Computed values

When orthorhombic Ti₂Zn₂Ga (space group Cmmm) is calculated with r²SCAN, the average net Bader charge per Ti atom is 0.93 e, the average net Bader charge per Zn atom is -0.44 e and the average net Bader charge per Ga atom is -0.99 e.

When monoclinic BaRh₂BiSb (space group P2₁/m) is calculated with r²SCAN, the Ba-site V_zz is 2.66 ×10²¹ V/m², the barium electric field gradient (EFG) asymmetry parameter is 0.45, the size of the Ba NMR quadrupolar coupling C_Q is 15.2 MHz, the highest-frequency Ba NQR line is 7.83 MHz, the Bi-site V_zz is -41.8 ×10²¹ V/m² and the bismuth electric field gradient (EFG) asymmetry parameter is 0.04.